Computed values

DFT (PBEsol) gives TlBr2I (space group P6_3/mmc, #194) (remark: without LO-TO splitting) a maximum zone-center phonon frequency (no LO-TO splitting) of 205 cm⁻¹.

DFT (PBEsol) gives ordered Cd0.25Hg0.75Te (space group Amm2, #38) (remark: without LO-TO splitting) a maximum zone-center phonon frequency (no LO-TO splitting) of 145 cm⁻¹.